{"formula": "monoclinic ZrO2", "sg": "P21/c", "case": "Rh on Zr's site, net spin 1 μB at charge -2 and 0 μB at charge -3", "xc": "r2SCAN meta-GGA", "remark": "one charge is never the lowest (negative U); the host also self-traps holes; such values missed their lab check", "emission FWHM at 0 K for hole capture in charge state -3 [eV]": 0.47}
{"formula": "monoclinic hafnium(IV) oxide", "sg": "P2_1/c", "case": "cadmium substitutional on hafnium (Cd_Hf), net spin 1 μB at charge +1 and 0 μB at charge 0", "xc": "DD-r²SCAN", "remark": "the same atoms are lower as another defect; such values missed their lab check", "FWHM at 0 K of the luminescence from electron capture by a centre of charge +1 [eV]": 0.55}
{"formula": "4H-SiC", "sg": "P63mc", "case": "interstitial Rh, net spin 0 μB at charge +3 and 1 μB at charge +2", "xc": "DD-r²SCAN", "remark": "such values missed their lab check", "FWHM at 0 K of the luminescence from electron capture by a centre of charge +3 [eV]": 0.35}
{"formula": "diamond cubic Si", "sg": "Fd-3m", "case": "Sn on Si's site next to a vacancy of Si, net spin 1 μB at charge -1 and 0 μB at charge -2", "xc": "HISS", "remark": "it has rearranged away from the named sites; such values missed their lab check", "FWHM at 0 K of the luminescence from electron capture by a centre of charge -1 [eV]": 0.09, "emission FWHM at 0 K for hole capture in charge state -2 [eV]": 0.09}
{"formula": "wurtzite gallium mononitride", "case": "platinum at an interstitial site (Pt_i), net spin 0 μB at charge +4 and 1 μB at charge +3", "xc": "r2SCAN meta-GGA", "remark": "one charge is never the lowest (negative U); one charge would lose its carrier to a band; such values missed their lab check", "FWHM at 0 K of the luminescence from electron capture by a centre of charge +4 [eV]": 0.40}
{"formula": "beta-trisilicon tetranitride", "sg": "P6_3/m", "case": "arsenic substitutional on nitrogen (As_N), on the N site with 3 Si neighbours at a mean 1.74 Å, net spin 1 μB at charge -3 and 0 μB at charge -4", "xc": "r2SCAN meta-GGA", "remark": "it has rearranged away from the named sites; one charge is never the lowest (negative U); an unsure charge correction; such values missed their lab check", "emission FWHM at 0 K for hole capture in charge state -4 [eV]": 0.45}
{"formula": "α-quartz silicon(IV) oxide", "case": "silicon vacancy (V_Si), net spin 1 μB at charge -3 and 0 μB at charge -4, in a metastable form at charge -3", "xc": "HSE06 hybrid DFT", "remark": "an unsure charge correction; such values missed their lab check", "FWHM at 0 K of the luminescence from electron capture by a centre of charge -3 [eV]": 0.69, "emission FWHM at 0 K for hole capture in charge state -4 [eV]": 0.54}